Simulation summary

formula, system, functional, remark, result
"a-SiO₂ surface, F surface density 4.1 nm⁻²", "etch step (*O)2SiF2 + F(g) → (*O)SiF3 + *O• (F• breaking the Si-O back bond, from the Si side), reactant-state bonds at one Si centre: r(Si–F) = 1.56/1.58 Å, r(Si–O) = 1.60/1.61 Å, cell area = 1.45 nm²", HSE06-D3(BJ)//r2SCAN+rVV10, "this method missed its lab check on barriers; one patch of a glass that a learned potential made; one site of one small amorphous model; semilocal DFT tends to lower or remove radicals' barriers; the saddle covers only a later part of the step; the saddle covers only part of the step; the surface is metastable, as it has a lower form", "E_a,rev 0.60 eV"
(110)-oriented silicon in which every top surface atom carries one H atom, "etch step (*Si)SiF3 + HF(g) + NH3(g) → *SiH + NH3(g) + SiF4(g) (HF breaking the last Si-Si back bond, with NH3 as the proton's relay; once the site has reacted with 2 HF), simulation cell of 1.25 nm²", RPBE//r2SCAN+rVV10, r2SCAN+rVV10 missed its lab check on barriers; may include the relief of strain in an etched pit, ΔE‡_rev (adsorbed products → TS) 3.32 eV